Computed values

rock-salt magnesium monoxide, Os at the Mg position, charge -1, spin 1/2, about D4h symmetry, nucleus: Mg with 6 O at 2.07 to 2.16 Å, 2.94 Å from the atom with the most spin, mean of 8 alike by DFT-HSE06 (remark: the isotropic part lacks core polarization) -> isotropic ²⁵Mg hyperfine coupling a -0.62 MHz, axial ²⁵Mg hyperfine coupling b (A∥ = a + 2b) -0.17 MHz